Simulation summary

With ωB97X-D3(BJ), we obtain for gaseous VO(OiPr)3⁺ (doublet, cation of: triisopropoxooxovanadium) a shortest V-O distance (center to ligand) of 1.552 Å, a longest V-O distance (center to ligand) of 1.967 Å, a smallest O-V-O angle of 105 degrees and a largest O-V-O angle of 112 degrees.

Calculations on gaseous VO(OiPr)2⁻ (triplet, anion of: diisopropoxooxovanadium) with ωB97X-D3(BJ) yield a shortest V-O distance (center to ligand) of 1.628 Å, a longest V-O distance (center to ligand) of 1.909 Å, a smallest O-V-O angle of 114 degrees and a largest O-V-O angle of 123 degrees.

With PBE0-D3(BJ), we obtain for gaseous VO(OiPr)3 a shortest V-O distance (centre to ligand) of 1.569 Å, a longest V-O distance (centre to ligand) of 1.753 Å, an intrinsic atomic orbital charge on the central V of 1.49 e and a Bader charge on the central V of 2.28 e.

Calculations on gaseous VO(OH) (name: hydroxooxovanadium) with ωB97X-D3(BJ) yield a shortest V-O distance (center to ligand) of 1.591 Å, a longest V-O distance (center to ligand) of 1.844 Å and a O-V-O angle of 156 degrees.

Calculations on gaseous VO(OH)2⁺ (singlet, cation of: dihydroxooxovanadium) with ωB97X-D3(BJ) yield a shortest V-O distance (center to ligand) of 1.521 Å, a longest V-O distance (center to ligand) of 1.704 Å, a smallest O-V-O angle of 112 degrees and a largest O-V-O angle of 114 degrees.

With PBE0-D3(BJ), we obtain for gaseous [V(OMe)4]2 (remark: a ground state's spin is unsure) a shortest V-O distance (centre to ligand) of 1.773 Å, a longest V-O distance (centre to ligand) of 2.094 Å, an intrinsic atomic orbital charge on the central V of 1.51 e, a Bader charge on the central V of 2.20 e and a distance between the two central atoms of 3.161 Å.